{"formula": "Rh(111) (clean surface)", "case": "ordered monolayer of the alcohol C4H10O (R-OH → RO* + ½ H2, R = butyl)", "xc": "optB88-vdW on rev-vdW-DF2 geometries", "remark": "not checked against measurements; a small difference, which magnifies errors", "differential reaction energy per molecule from 4.02 to 4.60 molecules/nm² (negative = favorable) [eV]": -0.2, "differential reaction energy per molecule from 4.60 to 5.36 molecules/nm² (negative = favorable) [eV]": -0.4}
{"formula": "monoclinic hafnia", "sg": "#14", "case": "N_i-Ti_Hf complex, total magnetic moment 1 μB for q = +2 and 0 μB for q = +1", "xc": "HSE06", "remark": "a lower electronic state was found; such values missed their lab check", "ΔE_rel at q = +2, initial geometry q = +1 [eV]": 1.80, "Huang-Rhys parameter for charge state +2, from the relaxed geometry of charge state +1": 41, "effective vibrational energy ħΩ of the charge +2 state along the +2/+1 configuration coordinate [meV]": 40, "ΔE_rel at q = +1, initial geometry q = +2 [eV]": 2.30, "Huang-Rhys parameter for charge state +1, from the relaxed geometry of charge state +2": 36, "effective vibrational energy ħΩ of the charge +1 state along the +2/+1 configuration coordinate [meV]": 61}
{"formula": "Al(CH2CHCH2)I2 adsorbed on Al-terminated NiAl(100)", "xc": "r2SCAN+rVV10//rev-vdW-DF2", "remark": "the same calculation in rev-vdW-DF2 missed its lab check", "surface binding energy of the adsorbate, Eb (negative if bound) [eV]": -3.93, "formation energy taking Al(s), CH4(g), HI(g) and H2(g) as the reference states [eV]": -2.19}
{"formula": "polar orthorhombic (Pca21) ZrO2 with Ce on 12.5% of the cation sites", "case": "(001) film at 0% biaxial strain, one quasi-random Zr28Ce4O64 cell, uniform polarization reversal through the tetragonal structure", "xc": "HSE06 on r2SCAN+rVV10 geometries", "remark": "not checked against measurements", "ferroelectric switching energy barrier [meV per formula unit]": 25.5}
{"formula": "Pt2Al3", "sg": "#164", "case": "free-standing wire, 0.58 nm across and running along [2-1-10],, 7 atoms per unit cell, composition Al4Pt3, T = 300 K, transport along the wire axis", "xc": "r2SCAN", "remark": "not checked against measurements; magnetic here, unlike the bulk, perhaps spuriously; functionals differ widely on its moments; another spin state competes", "G_ball (ΔEF = -0.2 eV) [G₀]": 3.30, "G_ball (ΔEF = -0.1 eV) [G₀]": 3.76, "G_ball (ΔEF = +0.1 eV) [G₀]": 4.42, "G_ball (ΔEF = +0.2 eV) [G₀]": 5.32}
{"formula": "V_Si near the interface in SiO2/4H-SiC model 3, with SiO2 on both polar faces", "case": "0.6 Å into 4H-SiC from interface 1, the Si face (0001) against SiO2, site bonded to 3 C + 1 O", "xc": "TASK", "remark": "one site in one model; one charge is only metastable; includes a wider rearrangement of the stack; the same calculation in HSE06 missed its lab check", "ε(-3/-4) − E_VBM, 4H-SiC [eV]": 3.26}
{"formula": "HfO2 (Pca2₁) doped with Ti at 12.5% of the cation sublattice", "case": "film constrained in plane to the (001) net of the polar phase, biaxially strained by +2%, own lowest-energy orientation, alloy modeled by one Hf28Ti4O64 SQS", "xc": "PBEsol", "remark": "not checked against measurements", "calculated energy band gap (counting any defect levels) [eV]": 3.0}
{"formula": "S vacancy near the a-HfO2/monolayer-MoS2 interface", "case": "1.5 Å into the monolayer MoS2 from interface 2, total charge +1, reaction: H in the S vacancy → the vacancy + H on a nearby anion", "xc": "r2SCAN+rVV10 + harmonic transition-state theory", "remark": "one path at one site in one model; only H's modes are counted; no tunnelling; not checked against measurements", "ratio of forward rate constants for H and D, kf(H)/kf(D), at 125 °C": 1.0, "ratio of forward rate constants for H and D, kf(H)/kf(D), at 400 °C": 1.2}
{"formula": "reaction Ir(MeCp)(cod)* → Ir(cyclo[C(CH2)CHCHCHCH])(cod)* + H* on Ir(211) precovered with 5.5 H per nm²", "case": "1.82 nm² cell, cod: 1,5-cyclooctadiene", "xc": "RPBE//rev-vdW-DF2", "remark": "the barrier may be far too high, as the path may not begin at the reactant's lowest pose; it binds differently on the clean surface", "difference in gas-referenced transition-state energy between the covered and clean surfaces (covered − clean) [eV]": 1.81}
{"formula": "the reaction MoO2I2* → MoO2I* + I* on Mo(111)", "xc": "harmonic transition-state theory on RPBE//rev-vdW-DF2", "remark": "a bond is so stretched that an adsorbate may be little more than its pieces; it probably has a faster way to split", "base-10 logarithm of the forward reaction rate constant in s⁻¹ at 200 °C": 6.9, "base-10 logarithm of the forward reaction rate constant in s⁻¹ at 300 °C": 7.8, "base-10 logarithm of the forward reaction rate constant in s⁻¹ at 400 °C": 8.5}
{"formula": "amorphous gallium zinc oxide with an atomic Ga:Zn ratio of 1:5", "case": "O atom (of a hydroxyl; neighbours Zn at 2.01 Å (which has 4 O), Zn at 2.09 Å (4 O), Zn at 2.18 Å (4 O); H at 0.969 Å; 0.97 Å from the defect) at interstitial H (charge +1; as a hydroxyl; nearest metals Zn at 2.6 Å, Zn at 2.7 Å, Zn at 2.8 Å, Zn at 3.0 Å and Zn at 3.0 Å), convolved with a 1 eV broadening function, energies calibrated on the observed peak of ZnO", "xc": "r2SCAN with a full core hole", "remark": "such values missed their lab check; a learned potential made the glass; includes a lasting rearrangement of the glass", "O K-edge XANES onset energy at σ = 0.25 Mb [eV]": 533.52, "intensity-weighted mean energy of the O K-edge absorption (528–548 eV) [eV]": 539.21, "X-ray absorption peak energy Ep (O K edge, 1st of 2 peaks) [eV]": 536.0, "absorption peak position E_peak at the O K edge (peak 2 of 2) [eV]": 544.7}
{"formula": "Mg-doped antipolar orthorhombic Pbca Hf0.5Zr0.5O2 with 6.25% Mg on the cation sites and 3.12% charge-compensating O vacancies on the O sites", "case": "film constrained in plane to the (111) net of the polar phase, biaxially strained by -2%, own lowest-energy orientation, alloy modeled by one Hf15Zr15Mg2O62 SQS", "xc": "r2SCAN", "remark": "not checked against measurements", "energy above the polar Pca2_1 film [meV per formula unit]": -12.9}